r²SCAN gives BaRhSn (P4/nmm, #129) a volume of 29 Å³/atom. r²SCAN gives NO2Zr6 (Pnnm, #58) a volume of 16 Å³/atom. HSEsol gives Ag24P7SbSe32 (Cm, #8) a volume of 24 Å³/atom. HSEsol predicts that GeIn2Te4 (I-4, #82) has a volume of 36 Å³/atom.